First-principles data

Crystal & Symmetry & Case & Theory & Remark & Result \\
\hline
Li3Ru2IrAl6 & P-3m1, No. 164 & - & r2SCAN meta-GGA & - & magnetic moment per atom 0.0 μB/atom \\
NiRh2O4 (0 0 1) & Imma, No. 74 & on: cation & r²SCAN+U & - & H2O adsorption energy at a metal or metalloid cation site -1.33 eV; NH3 adsorption energy at a metal or metalloid cation site -1.78 eV; adsorption energy difference (H2O minus NH3) at a metal or metalloid cation site 0.45 eV \\
MnPd12Bi3 & P4/mmm & - & r2SCAN meta-GGA & the magnetic order is undecided & largest local moment 4.28 μB; volume magnetization μ_0M 0.22 T; unsigned degree of spin polarisation at E_F 6 %; FM stabilisation energy against the most favourable competing order 1 meV per magnetic atom \\
Mg24HgZn7O32 & P-42m, No. 111 & - & HSEsol & - & calculated E_g 2.8 eV \\
ordered In0.5Ga0.5N & P-4, No. 81 & - & r2SCAN meta-GGA & - & mass per unit volume 6.61 g cm⁻³; signed distance to the hull of all other phases (positive above) 50 meV per atom; atomization energy per atom 4.03 eV/atom \\
LiMg4AlV4O10 & P21/m, No. 11 & neutral vanadium vacancy defect & r²SCAN+U & - & vacancy-induced Δμ_tot 1.51 μB \\
Zn10Sn3O13 & P-3m1, No. 164 & - & r2SCAN meta-GGA & - & magnetic moment per atom 0.0 μB/atom \\
ScV3O9 (1 0 -1) & C2/m, No. 12 & - & PET-MAD & - & MLIP molecular adsorption energy of CH4 (MLIP-relaxed structures) -0.33 eV \\
W3Te4 (10-11) & R-3, No. 148 & - & r2SCAN meta-GGA & on (10−11), next to Te and W & r2SCAN E_act for surface dissociation of H2 (gas-phase initial state) 1.29 eV; energy barrier for H2 dissociation from the molecularly adsorbed state (r²SCAN) 1.83 eV; transition-state energy E_TS for dissociative adsorption of H2 (r²SCAN) 1.29 eV; r2SCAN dissociative adsorption energy of H2 (adjacent fragments) 0.43 eV \\
CsLa3SnTe3 & Pmmn, No. 59 & - & r²SCAN+rVV10 & - & G-modulus 20 GPa; tensile modulus 51 GPa \\
RbMo3O6 & P21/m & - & r2SCAN meta-GGA & - & volume 15 Å³/atom \\
Ca6La6Ga18GeO6S35 & P1 & - & HSE06 hybrid DFT & - & formation enthalpy -1.6 eV/atom \\
LaPdGe (0 0 1) & P4/nmm, No. 129 & - & r2SCAN meta-GGA & - & work function φ 2.1 eV \\
CuAlTe2 (1 1 0) & I-42d, No. 122 & - & r2SCAN meta-GGA & - & surface energy σ 0.4 J/m² \\
Mg2HfZrO6 & R3 & - & HSE06 hybrid DFT & - & optical permittivity ε_opt 3.60; lowest optical phonon frequency at Γ 153 1/cm; highest phonon frequency at Γ with the non-analytical term correction 737 1/cm \\
NaLa3GeTe3 & I4132, No. 214 & - & HSE06 hybrid DFT & - & calculated E_g 0.5 eV \\
ordered W0.75Mo0.25S2 (0001) & P-6m2, No. 187 & - & HSE06, as a correction to r²SCAN+rVV10 & - & ionisation energy calculated with HSE06 5.31 eV; HSE06 electron affinity of the most stable surface 4.07 eV \\
Ti2In5 & P4/mbm & - & r2SCAN meta-GGA & - & mass per unit volume 7.37 g cm⁻³; signed distance to the hull of all other phases (positive above) -101 meV per atom; atomization energy per atom 3.30 eV/atom; total DOS at the Fermi energy 0.37 per eV per atom \\
ordered Sn0.75Ge0.25O2 & Cmmm, No. 65 & - & r2SCAN meta-GGA & - & volume 11 Å³/atom \\
NaTcO3 & Pnma, No. 62 & - & r2SCAN meta-GGA & - & magnetic moment per atom 0.0 μB/atom \\
PtTe & P42/mmc, No. 131 & - & r²SCAN+rVV10 & - & G-modulus 15 GPa; tensile modulus 43 GPa \\
Zn5Ga3Al2As5S5 & Pmm2 & - & DD-r²SCANH with spin-orbit coupling & - & calculated E_g 1.9 eV \\
CsAcS2 & P63/mmc & - & r2SCAN meta-GGA & - & mass per unit volume 5.00 g cm⁻³; signed distance to the hull of all other phases (positive above) -132 meV per atom; atomization energy per atom 4.71 eV/atom \\
NiTh2N3 & Immm, No. 71 & - & r2SCAN meta-GGA & the magnetic order is undecided & magnetic moment per atom 0.0 μB/atom \\